Calculated properties

[r²SCAN] ReRuOsB6 [Ama2]: cell volume per atom = 9 Å³/atom
[r²SCAN] Sc3Cu3Sb4 [I-43d]: volumetric mass density = 6.75 g/cc, decomposition energy ΔE_d (compound minus competing phases) = 50 meV atom⁻¹, cohesion energy = 4.02 eV/atom
[r²SCAN] Ta3Os [Pm-3n]: calculated electronic band gap = 0.0 eV
[r2SCANh] MgGa(CN2)2(OH) [Cc]: calculated minimum vertical gap between the valence and conduction bands = 4.64 eV, calculated band gap in the presence of spin-orbit coupling = 4.59 eV, volumetric mass density = 3.05 g/cc, decomposition energy ΔE_d (compound minus competing phases) = 133 meV atom⁻¹
[Boltzmann transport with scattering in proportion to the density of states (r2SCAN's bands fitted to HSE06's, with spin-orbit coupling)] AgCdAuGeTe4 [I-4], temperature: 300, bands: hse06: thermoelectric power of the undoped compound at 300 K, with relaxation time inversely proportional to the density of states = -116 uV/K
[r2SCAN+U] Ba2Sr4PbFe4O10Br6 [P-4m2]: cell volume per atom = 20 Å³/atom
[r2SCAN, from the optical spectrum] Lu2Sc4SiS5 [C2/m]: free-carrier plasma energy = 4.68 eV
[r2SCAN+rVV10] (110) ScNb4Te4 surface [I4/m]: γ_surf = 0.9 J m-2
[r²SCAN] Mg5ZnSb2As2 [P3m1]: volumetric mass density = 4.22 g/cc, decomposition energy ΔE_d (compound minus competing phases) = 40 meV atom⁻¹, cohesion energy = 2.62 eV/atom
[r²SCAN] Os2HfSi [Fm-3m]: cell volume per atom = 15 Å³/atom
[r²SCAN] HgCdP4 [Pc]: cell volume per atom = 23 Å³/atom
[r2SCAN+rVV10] Cs2AgSbSe4 [Fddd]: formation enthalpy = -0.8 eV/atom